First-principles data

With r2SCAN+rVV10, we obtain for ZnO in the flat-layer P6_3/mmc-type hexagonal structure (planarity imposed), 16.7% of cation sites occupied by Mn (zero stress, one Zn40Mn8O48 special quasirandom structure (SQS)) (remark: not checked against measurements; a structure has almost no gap, so the k-mesh may be too coarse; sensitive to the k-mesh or electronic state) an E − Ewz of 88.8 meV per formula unit.